Calculated properties

| crystal | space group | case | functional | remark | Seebeck coefficient at 300 K (doping 1e+18 per cm³) [μV/K] | Seebeck coefficient at 300 K (doping 1e+19 per cm³) [μV/K] | Seebeck coefficient at 300 K (doping 1e+20 per cm³) [μV/K] | Seebeck coefficient at 300 K (doping 1e+21 per cm³) [μV/K] |
|---|---|---|---|---|---|---|---|---|
| AgCu2TaSe4 | P-42m | holes | HSE06 + SOC | - | 506 | 315 | 155 | 51 |
| orthorhombic BaBiClO₂ | Cmcm | holes | r²SCAN + SOC | - | 680 | 482 | 283 | 89 |
| trigonal bismuth(III) phosphate | - | holes | r²SCAN + SOC | - | 708 | 509 | 313 | 128 |
| orthorhombic B₄La₅N₉ | Pbcm | holes | HSE06 hybrid DFT | - | 590 | 393 | 203 | 59 |
| tetragonal samarium ditelluride | P4/nmm | holes | r²SCAN + SOC | The undoped crystal's own electrons and holes change the coefficient by 10 μV/K or more up to 10²⁰ per cm³ at 300 K, up to 10²¹ at 600 K and up to 10²¹ at 900 K, and the second set's often at heavier doping and lower temperature too. Those values hang on the overlap, and on giving electrons and holes the same relaxation time. r2SCAN can close a real gap | 1 | 1 | 1 | 1 |
| cubic BFH₄NO₄P | P2₁3 | holes | r²SCAN + SOC | The holes are so heavy that they may hop rather than move in bands, which the calculation assumes | 816 | 618 | 419 | 216 |
| rhombohedral Ba₂O₈P₂Sr | R3̄m | holes | HSE06 + SOC | - | 675 | 477 | 285 | 122 |
| tetragonal FGaMoO₄ | P4/nmm | holes | r²SCAN + SOC | - | 606 | 408 | 218 | 86 |